Calculated properties

Task: estimate the r2SCAN+rVV10 result for TaWTeSe3 (space group Pm).
Answer: hole mass (along a) 0.53 m_e, hole mass (along b) 2.0 m_e and hole mass (normal to the ab plane) 5.7 m_e

Q: What does r²SCAN give for ScZr2In (space group P4/mmm)?
A: The nearest neighbours (Sc–In) is 3.14 Å and the nearest neighbours (Zr–Zr) is 3.14 Å.

Task: estimate the r²SCAN result for Hf3Ga3Al (space group Cmcm).
Answer: interband ε2 (0.5 eV) 53, interband ε2 (0.75 eV) 27, interband ε2 (1 eV) 20, interband ε2 (1.25 eV) 20, interband ε2 (1.5 eV) 19 and interband ε2 (2 eV) 19

Task: estimate the r2SCAN+U+rVV10 result for TlMoH2Cl8 (space group P-1).
Answer: Curie Weiss temperature 9.7 K